{"compound": "AgZn₄", "space_group": "Immm, #71", "method": "r²SCAN", "cell volume per atom [A^3/atom]": 14.8}
{"compound": "CaBiO3", "space_group": "P21/c", "system": "(011) surface", "method": "r²SCAN+rVV10", "ionization potential [eV]": 4.31}
{"compound": "PtCu₃", "space_group": "Pm3̄m, #221", "method": "r²SCAN", "crystallographic density Dx [g/cm³]": 12.81, "E_compound − E_competing phases [meV per atom]": -21, "cohesive energy of the solid [eV atom⁻¹]": 4.50, "DOS at EF [per eV per atom]": 0.39}
{"compound": "Pr₃CBr₅", "space_group": "P1̄, #2", "method": "r²SCAN+rVV10", "remark": "4f moments left out", "magnetization M [μ_B/atom]": 0.00}
{"compound": "LiCaN", "space_group": "Pnma, #62", "method": "r²SCAN", "cell volume per atom [A^3/atom]": 14.1}
{"compound": "SrAs2O4", "space_group": "C2/m", "system": "(100) surface", "method": "r²SCAN+rVV10", "electron affinity (semilocal DFT) [eV]": 2.14, "IE (semilocal DFT) [eV]": 6.04}
{"compound": "LaTa₇O₁₉", "space_group": "P6̄c2, #188", "system": "point defect Clᵢ", "method": "the study of a defect (r²SCAN, against HSE06's band edges)", "formation energy of the defect with the Fermi level at mid-gap, under growth conditions that favour it [eV]": 1.82, "formation energy of interstitial Cl at mid-gap, referenced to elemental Cl [eV]": 0.62}
{"compound": "MnWO₄", "space_group": "P2/c, #13", "method": "r²SCAN+U (on a learned potential's structures, which DFT didn't relax again where its forces were small, with any size correction from that potential's own relaxations)", "O vacancy migration barrier along the lowest-energy path [eV]": 0.82}